Computed values

YGeNO₂ (space group #74); r2SCAN; volume: 11 Å³ per atom
HfFeNiSi₂ (space group #119), [001] axis strained uniaxially by -2.4%; AM05; volume: 13 Å³ per atom
strontium iron niobate (space group #225); revTPSS (remark: not the ground state); volume: 13 Å³ per atom
Pt4Si3Ge (space group R3m); HSE06; volume: 15 Å³ per atom